Crystal, Space group, Case, Functional, Remark, Result
Hg₄SeTe₃, P4̄m2, "I_{Se}, 1 in 4", DFT-PBEsol, -, calculated gap between filled and empty levels 0.000 eV
delafossite GaCuO₂, -, "Mn_{Cu}, 14.3% Mn", M08-HX, -, calculated gap between filled and empty levels 3.480 eV; net spin moment of the cell 4 μB; largest spin moment on one atom 3.859 μB
chalcopyrite InCuSe₂, -, -, vdW-DF2, -, calculated gap between filled and empty levels 0.019 eV
LiLa2FeO6, R-3, "Au substituting for Li, 1 in 4", DFT-HSE06, not the ground state, calculated gap between filled and empty levels 1.781 eV; net spin moment of the cell 14 μB; largest spin moment on one atom 3.358 μB
Al₇In₄GeAs₁₀Sb₂, P3m1, middle pair, DFT-PBEsol, -, calculated gap between filled and empty levels 0.000 eV
SnPb₂SeTe₂, P1, "V_{Se}⁰ (next to 4 Pb and 2 Sn), 24-atom cell", DFT-HSE06, -, calculated gap between filled and empty levels 0.086 eV
cubic inverse perovskite Ca₃GeO, -, -, rSCAN, -, calculated gap between filled and empty levels 0.197 eV
W₄STe₇, P3m1, "Sb_{Te} (site 1 of 7), 1 in 28", DFT-PBEsol, -, calculated gap between filled and empty levels 0.000 eV
In6P4AsSb, C2, "neutral P vacancy (site 3 of 4), 36-atom cell", DFT-PBEsol, -, calculated gap between filled and empty levels 0.000 eV
Hg₃Se₂Te, Pmm2, -, SCAN+rVV10, -, calculated gap between filled and empty levels 0.000 eV
SnSi9, Cm, "Ge substituting for Si (site 1 of 5), 1 in 27", DFT-PBEsol, "doubtful: the k-points may have missed a band edge, or a crossing of bands", calculated gap between filled and empty levels 0.141 eV; calculated widest gap near the Fermi level 0.236 eV
Al₂In₄P₃As₃, R3, "V_{P}⁰, 24-atom cell", DFT-r2SCAN, -, calculated gap between filled and empty levels 0.000 eV
Al5PSb4, R3m, "Pb substituting for Al (site 1 of 5), 1 in 20", DFT-r2SCAN, "doubtful: the moment doesn't fit the electron count, so bands are partly filled on this k-mesh", calculated gap between filled and empty levels 0.000 eV
GaIn₆P₄As₃, P1, "Ga_{P}⁰ (site 1 of 4), 28-atom cell", DFT-HSE06, "doubtful: the moment doesn't fit the electron count, so bands are partly filled on this k-mesh", calculated gap between filled and empty levels 0.000 eV; net spin moment of the cell 1 μB; largest spin moment on one atom 0.131 μB
Pt₂HfMgSb₂, Fdd2, -, DFT-HSE06, -, calculated gap between filled and empty levels 0.182 eV
K2BaThS4, P2/m, "Nb substituting for Th, 1 in 4", DD-r²SCANH, -, calculated gap between filled and empty levels 2.993 eV; net spin moment of the cell 1 μB; largest spin moment on one atom 0.798 μB